Simulation summary

Q: What does LDA give for Ba2Mg2TeSe3 (space group Pm, No. 6)?
A: The hole effective mass (harmonic mean over directions) is 0.290 m0 and the E_mix (ref. BaMgTe2 and BaMgSe2, both R3m) is 8.060 meV/atom.

Task: estimate the LDA result for AgCd2InS4 (space group I-42m, No. 121) (-1.5% (001) biaxial strain).
Answer: cell volume per atom 23.7 Å3/atom